Calculated properties

HSE06+D3(BJ) gives BiSb3S2Se4 in Pm (remark: doubtful: the gap is so narrow that the bands may be inverted) a mean electron mass of 0.10 electron masses.
HSE predicts that a neutral Sn vacancy (next to 4 S and 2 Se) in a sheet of SnSSe (24-atom cell, chemical potentials of the pure elements) has a defect formation energy of 4.26 eV.
r²SCAN+rVV10 gives neutral antisite Pb on the Se sublattice (next to 3 Pb) in a sheet of SnPbSe2 (supercell size: 36 atoms) a net spin moment of the cell of 0.000 μB and a largest spin moment on one atom of 0.000 μB.
r²SCAN gives a Ge-for-P substitution in a sheet of CaPS3 (1-in-6 replacement) (remark: doubtful: the cell's symmetry or starting geometry may have kept it from a lower structure) a largest spin moment on one atom of 0.111 μB.
MACE-MPA-0 (machine-learned potential) predicts that the (010) surface of PtNi2Cu3 in Cm (7.8 Å film) has a surface energy of 1.83 J/m².
N12-SX gives a ScKSe2(10-10) slab in P-3m1, trigonal (thickness t = 13.6 Å) an ionization potential of 5.33 eV.
HSE06+D3(BJ) gives AlSI in Pmn21 a volume of 28.1 Å³ per atom.
HSEsol gives a HfMgO3(10-11) slab in R-3, rhombohedral (thickness t = 4.4 Å) (remark: doubtful: it includes the strain energy of another functional's geometry) a surface energy of 0.96 J/m².
r²SCAN predicts that ordered IrSbTe0.25S0.75 in R3, rhombohedral has an energy of formation of -0.53 eV per atom.
HSEsol gives Hf3Ge2 in P4/mbm, tetragonal a density of states within about 0.4 eV of the Fermi level of 0.503 states/eV per atom.
r²SCAN gives AlAu4Ag4 in Cm, monoclinic a volume of 17.1 Å³ per atom.
HSE06+D3(BJ) predicts that Bi8Se5Cl in R3m, rhombohedral (middle dopant pair) has a calculated gap between filled and empty levels of 0.000 eV.
r²SCAN gives Zn substituting for Ga (site 1 of 4) in Ga2AlAsSb2 in Pm (1 in 8) a lattice constant a of 7.358 Å, a lattice constant b of 4.189 Å, a lattice constant c of 10.41 Å, a mean distance from the doped site to its 4 nearest neighbours of 2.583 Å and a change in volume per atom of -0.496 %.
HSE gives a La2Mg3Ba(101) slab in P4/mmm, tetragonal (thickness t = 11.4 Å) a work function of 2.83 eV.
r²SCAN predicts that the (010) surface of HfPtSi2 in Pmn21 (17.1 Å film) has a mean distance to the nearest neighbour of 2.525 Å, a distance between the film's outermost nuclei of 16.13 Å and a shortest distance between two atoms of 2.350 Å.
PBEsol+U gives MoAl2O6 in P42/mnm, tetragonal a hole mass (harmonic mean over directions) of 1.698 m_e.